Calculated properties

Q: What does MACE-MPA-0 (machine-learned potential) give for tetragonal Al$_{2}$CaSrO$_{6}$ in P4/mmm, #123?
A: The V/N is 11.2 A^3/atom.

Q: What does DFT (PBEsol) give for tetragonal NiFeMn$_{2}$ in P4mm, #99 (ε_[100] = +1.5%, uniaxial) (remark: doubtful)?
A: The V/N is 10.6 A^3/atom.

Q: What does SevenNet-l3i5 (machine-learned potential) give for tetragonal Ti$_{4}$LaPb$_{2}$LiO$_{12}$ in I4/mmm, #139?
A: The V/N is 12.2 A^3/atom.

Task: estimate the DFT (PBEsol) result for cubic InNi$_{3}$N in Pm$\bar{3}$m, #221.
Answer: V/N 11.1 A^3/atom